Formula	Symmetry	Theory	Remark	CBM effective mass [m_0]
Cd4SSeTe2	P-42m, No. 111	LDA	-	0.04
Sn2BeMgP2As2	P1, No. 1	TASK	doubtful	0.25
PbGe4SiN8	R3m	r²SCAN	-	0.29
K2SiGeH6	Pm, No. 6	SCAN+rVV10	-	0.70